First-principles data

Calculations on interstitial H in amorphous In-Ga-Zn oxide (In:Ga:Zn = 2:2:1) (mean over sites) with HSE06 (remark: a learned potential made the glass; not checked against measurements; the RPA puts such levels lower in energy; some of its traps are shallow in r2SCAN, and may ionise in a larger cell) yield a trap depth E_c − E_t (+/−) of -0.66 eV and a trap depth below E_C of the (+1/-1) level, after any downhill migration hop in each charge state of -0.67 eV.
With optB88-vdW//rev-vdW-DF2, we obtain for SiF on Pt(111) (periodic surface cell of 1.29 square nanometres) (remark: the surface itself rearranges; may be far too high, as forms that rebuild the surface were set aside) an adlayer energy of formation normalized per adsorbate, 7.8 adsorbates per nm², reference gases HF, SiH4 and H2 of -3.05 eV.
With PBEsol ΔSCF on HSE06 geometries, we obtain for an O atom (bonded to 4 Al at 1.81 to 2.01 Å; 5.8 Å into the amorphous Al2O3 from the interface) in a stack of Al2O3/As-terminated In0.5Ga0.5As(001) (remark: atoms' shifts narrowly missed their lab check; one small model of the interface; the alloy is an ordered stand-in) an oxygen 1s binding energy minus its average over the interior of the amorphous Al2O3 layer of 0.60 eV, an initial-state contribution to the O 1s core-level shift relative to the mean line inside the amorphous Al2O3 of 0.61 eV and an electronic relaxation contribution to the O 1s BE shift from the average over interior oxygen atoms of the amorphous Al2O3 of -0.01 eV.
With r²SCAN+rVV10, we obtain for AlCl3 on unpassivated, bare Pd(111) (adsorbed as the whole molecule, 0.95 per square nanometre) (remark: this method missed its lab check) an E_ads (vs. ½ Al2Cl6) of -1.63 eV.
Calculations on a C atom (bonded to H, 2 C and Ru; one of 3 alike) of intact adsorbed (2,4-dimethylpentadienyl)(ethylcyclopentadienyl)ruthenium on bare Mo(110) surface (θ = 0.89 nm⁻²) with RPBE ΔSCF on r²SCAN+rVV10 geometries (remark: not checked against measurements; partly dissociated, with a bond stretched by over 18%) yield a core-level C 1s binding-energy shift (relative to C bonded to H, 2 C and Ru in gaseous Ru(EtCp)(dmpd), 1.43, 1.43 and 2.22 Å from its heavy neighbours, after adding the adsorbate-free surface's work function) of -1.05 eV.
With DD-RSH-CAM, we obtain for the Nb_C defect in 3C-carborundum (remark: a less sure level; a charge may not be stable) a 0–0 transition energy for electron capture starting from charge state +2 of 1.58 eV, a lattice relaxation energy for electron capture by the +2 charge state of 0.42 eV, an average phonon energy for electron capture in charge state +2 of 57 meV, a lower limit of the Huang-Rhys parameter for electron capture at q = +2 of 7.5, a classical barrier for nonradiative electron capture in the +2 charge state of 0.80 eV and an E_em (radiative e⁻ capture, initial charge +2) of 1.16 eV.
With r²SCAN + Boltzmann transport with a constant mean free path, we obtain for TaNiTe2 (No. 53) (r2SCAN-relaxed structure, c < b < a) (remark: this method missed its lab check; without dispersion, so weakly bound layers or chains may lie too far apart; the bands' parts of the mean Hall coefficient nearly cancel, so unequal scattering could change even its sign; so anisotropic that a polycrystal's value can lie far from the mean) an ordinary Hall coefficient for B ∥ a and ω_cτ ≪ 1 at 295 K (R_H < 0 for electrons) of -10.2 ×10⁻¹⁰ m³/C, an ordinary R_H (B ∥ b, B → 0, 295 K) of 11.1 ×10⁻¹⁰ m³/C, a low-field ordinary Hall coefficient R_H at 295 K for B ∥ c of -14.9 ×10⁻¹⁰ m³/C and a directionally averaged low-field Hall coefficient R_0 at T = 295 K of -4.63 ×10⁻¹⁰ m³/C.
With r2SCAN, we obtain for the Br_O defect in low quartz (silicon(IV) oxide) (ground-state structure at each charge state q) (remark: not checked against measurements) a V_rel (q = +1, E_F = VBM) of 22.3 Å³, a relaxation volume at charge +1, Fermi level at the bottom of the conduction band of 37.2 Å³, a dΔE_f/dε for (001) in-plane biaxial strain (positive in tension), q = +1, ε_F = 0 at the VBM of -87 meV/%, a strain derivative of the defect formation energy for uniaxial stress along [100] (tensile strain positive), charge state +1, E_F at the VBM, minimum over defect orientations of -70 meV/% and a max. dE_f/dε over orientations (uniaxial stress ∥ [100], tensile ε > 0, q = +1, E_F = E_VBM) of -18 meV/%.
With rev-vdW-DF2 on r²SCAN+rVV10 geometries, we obtain for K adatom on free-standing 1H-MoS2 monolayer with a MoS_3 vacancy cut from the upper face, one Mo removed with three of its S neighbours (remark: not checked against measurements) a top-to-bottom penetration barrier (E_b) from the as-landed adsorbed state of 3.40 eV and an energy barrier for penetration through the sheet from below, measured from the landing site of 3.41 eV.
Calculations on an H atom (neighbours In at 1.72 Å (which has 4 O); nearest O at 2.46 and 2.97 Å) at interstitial H (charge -1; as H on metal; nearest metals In at 1.7 Å, Zn at 2.7 Å, In at 2.7 Å, Zn at 3.9 Å and Ga at 3.9 Å) in low-density a-InGaZnO4 (ρ = 5.53 g/cm³) with r2SCAN (remark: such values missed their lab check, which had only other elements; a learned potential made the glass; usually not the lowest form at this charge; includes a lasting rearrangement of the glass) yield a ²H quadrupole coupling constant C_Q of 0.056 MHz and an asymmetry parameter η of the electric field gradient tensor of 0.06.
Calculations on the reaction HfCp(NMe2)3 → C11H22HfN3* + H* (by C-H scission; HfCp(NMe2)3 = (cyclopentadienyl)tris(dimethylamido)hafnium) at a full inhibitor layer of benzotriazole (bound by benzotriazole → C6H5N3*; 2.0 per nm²) on pristine W(110) (1.48 nm² periodic slab model) with rev-vdW-DF2//r²SCAN+rVV10 (remark: not checked against measurements; an unconfirmed saddle) yield an E_TS relative to the separated reactants of 0.07 eV, an activation barrier from the adsorbed state of 1.12 eV and an E_TS(inhibited) − E_TS(uninhibited), each at its best site of 2.74 eV.
With rev-vdW-DF2, we obtain for a single N atom adsorbed on a suspended 2H-MoS2 monolayer a lowest-energy charge state for a mid-gap Fermi level of 0.00 e.
With PBEsol at r²SCAN's lattice, we obtain for Ca_Hf-H_i in m-hafnium(IV) oxide (charge -1, C1 symmetry, local vibrational mode: the 2nd highest of 3, a bend or wag of H across its bond to O) a harmonic vibrational frequency of 1285 cm-1.
Calculations on an unsupported 8-cation-layer Hf0.5Zr0.5O2 (-101) slab cleaved from the monoclinic P21/c phase (hafnium planes alternating with zirconium planes, each surface having 2 oxygen atom(s) per 35 Å² cell replaced with 2 fluorine atoms apiece) with r²SCAN+rVV10 (remark: the same calculation in HSE06 missed its lab check; the k-mesh can miss a band edge) yield an ionisation energy from the bulk band edge (mean of both faces) of 9.21 eV.
Calculations on the gas-phase reaction BEt2 → BEt + Et with a collision-limit estimate on ωB97M(2)//PBE0-D3(BJ) (remark: not checked against measurements) yield an upper limit of log10 k∞ (k∞ in s⁻¹) at 200 °C of -14.7, an upper limit of log10 k∞ (k∞ in s⁻¹) at 300 °C of -8.7 and an upper limit of log10 k∞ (k∞ in s⁻¹) at 400 °C of -4.6.
With HSE06, we obtain for interstitial Mn in ZrO2 (Pca21) (remark: a lower state may be missing; less sure for a partly filled d or f shell; a charge may not be stable; the host's gap may be too narrow; this method missed its lab check) a trap level E_t − E_v (+/0) of 4.37 eV, a trap depth E_c − E_t (+/0) of 1.16 eV, a trap level E_t − E_v (0/−) of 4.48 eV and a trap depth E_c − E_t (0/−) of 1.05 eV.
Calculations on the first transition state in the aqueous cleavage of the Si-N bond of SiF3-NHSiH3 (a cluster model of silicon nitride) by water (3 further explicit waters, in pure water, associative path; at this point: Si-O forms) with ωB97M-V/SMD//B3LYP-D4 yield a Wiberg bond index of the Si–N bond to the leaving group of 0.85, an intrinsic atomic orbital (IAO) charge on the Si center of 2.04 e, a partial charge on the leaving nitrogen from intrinsic atomic orbital analysis of -1.20 e and a Si-O WBO (bond being formed) of 0.12.
With PBEsol + Landauer transport, we obtain for the hcp-Ru (21-31) twin boundary (solute: O) (solute in interstitial positions, 1.07 per nm² of boundary area) (remark: the same calculation in r2SCAN missed its lab check on pure metals' clean boundaries; may not be converged) an increase in resistance-area product over the clean boundary of 0.053 fΩ m², a specific resistance of 0.820 fΩ m², a R̄ of 55.3 % and a conductance per area from the Landauer formula of 0.6745 ×10¹⁵ S/m².
Calculations on an O atom (bonded to 2 In, 1 Ga and 1 Zn; 3.51 Å from the defect) at interstitial H (charge +1; as a hydroxyl; nearest metals Ga at 2.4 Å, Zn at 2.7 Å, Zn at 2.8 Å, Zn at 2.9 Å and Ga at 3.0 Å) in amorphous oxide with a metal composition of In:Ga:Zn = 3:1:1 with r2SCAN (remark: not checked against measurements; a learned potential made the glass; without the cell's charged background, about 0.2 eV higher per unit of positive charge; with the core hole its sign may differ) yield an initial-state O 1s core-level shift (CLS) from the mean O binding energy in the defect-free film of -0.29 eV and an O 1s binding energy shift in the initial-state approximation, relative to the same atom without the defect of 0.12 eV.
Calculations on an ordered monolayer of the carboxylic acid C3H6O2 (R-COOH → RCOO* + ½ H2, R = ethyl) on clean cobalt (0001) surface (5.44 molecules/nm², 2 per cell) with rev-vdW-DF2 (remark: this kind of calculation missed its lab check; such changes were mostly too negative) yield a coating-induced work function change of -1.63 eV.
With transition-state theory on ωB97M-V//r²SCAN+rVV10, we obtain for the reaction Ge-H* + HfCl4 → Ge-Cl* + HfHCl3 on Si0.5Ge0.5(100)-(2×1), with one H on each dimer atom (1.22 nm² cell, gas at 10 Pa) (remark: r2SCAN+rVV10 missed its lab check on sticking probabilities; one random arrangement of the alloy; with estimated vibrations) a lg(r_net / s⁻¹) per site, competing pathways excluded, T = 150 °C of -10.0, a lg(r_net / s⁻¹) per site, competing pathways excluded, T = 250 °C of -7.9, a lg(r_net / s⁻¹) per site, competing pathways excluded, T = 350 °C of -6.6 and a lg(r_net / s⁻¹) per site, competing pathways excluded, T = 450 °C of -5.7.
Calculations on an O atom (bonded to 1 In and 3 Zn at 1.91 to 2.18 Å) (the higher in coupling of 2 such) in amorphous In-Zn oxide (In:Zn = 1:2) (defect-free, quenched sample 1) with LAK on r²SCAN geometries (remark: such values missed their lab check; a learned potential made the glass) yield a ¹⁷O quadrupole coupling C_Q (eQV_zz/h) of 3.92 MHz.
With HSE06 (relaxed in HSE06), we obtain for O vacancy in amorphous In–Ga–O with a cation ratio In:Ga of 2:1 (180-atom supercell, sample 2, E_F at the CBM, referenced to ½O2) (remark: a learned potential made the glass; not checked against measurements) a formation energy of the energetically most favourable site, charge +2 of 1.70 eV and a formation energy of the energetically most favourable site, charge 0 of 2.67 eV.
With B2GP-PLYP-D3(BJ)//ωB97X-D3(BJ), we obtain for the gas-phase ion-pair formation e⁻ + InMeI → InMe⁺ + I⁻ + e⁻ (remark: not checked against measurements) a thermodynamic energy threshold E_thr at 0 K of 6.10 eV.
Calculations on the I⁻ + CHI⁺ ion-pair channel of gas-phase CHI2 under electron impact with r²SCAN-D4//ωB97X-D3(BJ) (remark: not checked against measurements) yield a thermodynamic energy threshold E_thr at 0 K of 8.14 eV.
Calculations on an O vacancy near the o-Hf0.5Zr0.5O2(100)/a-SiO2 interface (4.4 Å from interface 1 in a-SiO2, coordinated by 2 Si) with TASK (remark: one site in one model; not converged with the cell's size; the same calculation in HSE06 missed its lab check) yield a defect effective U parameter centered on charge state +1 of 0.16 eV.
With HSE06, we obtain for the Cu_Zn defect in wurtzite zinc monoxide (charge +1, spin 1, about C1 symmetry, nucleus: O with 1 Cu at 1.91 Å and 3 Zn at 1.99 to 2.02 Å, 1.91 Å from the atom with the most spin) a ¹⁷O HFC principal value A_ii (lowest in magnitude) of 3.69 MHz, a ¹⁷O principal hyperfine coupling constant (middle by magnitude) of -6.98 MHz, a principal component of A(¹⁷O) with the largest absolute value of -16.9 MHz and a core-polarization contribution to the ¹⁷O isotropic hyperfine coupling constant of 8.93 MHz.
Calculations on the reaction Ni(iPr-dad)* → Ni* + iPr-dad* on Ni/Si-terminated NiSi(111) (iPr-dad: 1,4-diisopropyl-1,4-diazabutadiene) with harmonic transition-state theory on RPBE//rev-vdW-DF2 (remark: the surface itself rearranges; the barrier may be too low, as DFT didn't follow the whole path; the barrier may be far too high, as the path may not begin at the reactant's lowest pose) yield a log10 k_b (s⁻¹ per site, unit coverages) at 300 °C of 3.5.
Calculations on the gas-phase dissociation tBuI⁺ → CH3CICH3⁺ + CH3 (parent molecule: tert-butyl iodide) with ωB97M-V//ωB97X-D3(BJ) (remark: not checked against measurements) yield a D(0 K) of 2.02 eV.
With transition-state theory on optB88-vdW//r²SCAN+rVV10, we obtain for the reaction C4H11Si* + H* → C4H10 + H2Si* at a full inhibitor layer of butylsilane (bound by SiH3(nBu) + H* → SiC4H11* + H2; 2.7 per nm²) on amorphous Al2O3 film surface with an areal OH density of 7.2/nm² (1.11 nm² periodic slab model) (remark: r2SCAN+rVV10 missed its lab check on layers' densities and losses; one patch of a glass that a learned potential made; the slab has a lower form; with estimated vibrations) a lg(k_forward/s⁻¹) at 250 °C of -2.8.
Calculations on the gas-phase dissociative electron attachment e⁻ + HfF(NMe2) → HfF⁻ + NMe2 with r²SCAN-D4//ωB97X-D3(BJ) (remark: not checked against measurements) yield a thermodynamic energy threshold E_thr at 0 K of 3.38 eV.
With RPBE//rev-vdW-DF2, we obtain for the (100) face of VAl3 (vanadium trialuminide) (No. 139) (axes: 3.8 × 3.8 × 8.3 Å) (remark: not checked against measurements) a surface energy σ of 1.8 J m-2.